Computed values

Wulff shape of rutile (P42/mnm) GeO2, with water at a chemical potential of -1.5 eV from a free molecule's energy at 0 K, built from the faces (001), (100), (101), (110)
functional: r2SCAN+rVV10
remark: not checked against measurements
(110) facet area fraction: 44 %
(101) facet area fraction: 37 %
(100) facet area fraction: 17 %
(001) facet area fraction: 2 %